RbYIn2I6 (#146) by HISS+SOC => calculated band gap Eg 3.3 eV
Ru2ZnP (#123) by vdW-DF2 => calculated band gap Eg 0.0 eV
MgYScPt2 (#119), (001)-plane biaxial strain: +1.5% by N12-SX => calculated band gap Eg 0.0 eV
MnFe (#59) by hybrid DFT (HSE06) => calculated band gap Eg 0.0 eV